Simulation summary

Ag3 Au1 Ga20 S32 (No. 121) was studied in DFT-HSE06, where its net magnetic moment μ equals 0.00 μB per atom.
Within DFT-r2SCAN, Li3TaO4 (P2/c) is found to have an electronic part of the relative permittivity at the r²SCAN level of 3.57.
Within the study of doping limits (r2SCAN, against HSE06's band edges), Ge1 P4 Sn1 Zn2 (No. 82) is found to have an n-type doping limit below the CBM of 0.40 eV and an EF − EV at the p-type doping limit of -0.03 eV.
Within DFT-r2SCAN, O7 Si2 Sn2 (No. 2) is found to have a formation energy from the elements of -2.32 eV/atom.
Within r2SCAN+rVV10, Ag1 Bi1 O8 W2(010) (No. 12) is found to have a semilocal ionization energy of 5.72 eV and an EA (semi-local DFT) of 2.81 eV.
N1 O3 Zr8 (No. 12) was studied in DFT-r2SCAN, where its volumetric mass density equals 6.77 g/cm³, its ΔE vs. competing phases equals 56 meV/atom, its cohesive energy equals 6.68 eV/atom and its total DOS at the Fermi energy equals 0.27 per eV per atom.
As2 O7 Zn2(110) (No. 12) was studied in RPBE (remark: relaxed again to a volume 9% larger than its try's), where its ΔE_H (RPBE) equals 0.22 eV.
TaIn31Sn16S16 (P2) (no spin) was studied in r2SCAN+rVV10, where its computed energy gap equals 0.00 eV.
In3 Ru1 (No. 136) was studied in r2SCAN+rVV10, where its modulus of elasticity in shear equals 55 GPa and its Young modulus equals 140 GPa.
Ag1 Ca2 In1 Te4 (No. 121) was studied in r2SCAN+rVV10, where its computed energy gap equals 1.60 eV.
Ag7 Cd4 Ge4 In1 S16 (No. 1) was studied in DFT-r2SCAN, where its net magnetic moment μ equals 0.00 μB per atom.
Within DFT-HSE06, La1 S6 Sb3 (No. 11) is found to have a net magnetic moment μ of 0.00 μB per atom.
The (110) surface of ScPt2Sn (Fm-3m) was studied in DFT-r2SCAN, where its workfunction equals 4.15 eV.
Within DFT-r2SCAN, Co2 Ga8 Mn1 (No. 139) is found to have a net magnetic moment μ of 0.27 μB per atom.
Cd2 O1 S1 (No. 33) was studied in r2SCAN+rVV10, where its formation energy from the elements equals -0.98 eV/atom.
Ir1 Ti5(041) (No. 65) was studied in DFT-r2SCAN, where its workfunction equals 3.60 eV.
Within DFT-r2SCAN, Ir1 O4 Tm1 (No. 13) (remark: 4f moments left out) is found to have a largest site-resolved magnetic moment of 0.72 μB, a magnetisation μ0M of 0.00 T, a Fermi-level spin polarization magnitude of 0.00 % and a ferromagnetic stabilization energy relative to the lowest competing magnetic order of -28 meV per magnetic atom.
NbNi15Si24 (P3m1) was studied in DFT-r2SCAN, where its mean atomic volume equals 13.2 Å3/atom.
Within r2SCAN+rVV10, O6 Ru1 Sc1 Sr2 (No. 12) is found to have a volumetric mass density of 5.52 g/cm³, a ΔE vs. competing phases of -77 meV/atom and a cohesive energy of 6.01 eV/atom.
Within DFT-r2SCAN, N4 Sc3 Zr2 (No. 12) is found to have a volumetric mass density of 5.27 g/cm³, a ΔE vs. competing phases of 64 meV/atom, a cohesive energy of 6.59 eV/atom and a total DOS at the Fermi energy of 0.29 per eV per atom.
MAX-phase Zr₂InN was studied in DFT-r2SCAN, where its B0 equals 143 GPa.
Within DFT-HSE06, Ce2FeO5 (Pnma) is found to have a computed minimum direct energy gap of 0.34 eV and a computed E_gap with SO coupling of 0.34 eV.
Within r2SCAN+rVV10, the (100) surface of CdGeN2 (Pna21) is found to have an ionization potential of 5.41 eV.
Within DFT (LDA), Ir3 Si5 Y2(101) (No. 72) is found to have a surface formation energy of 1.72 J/m².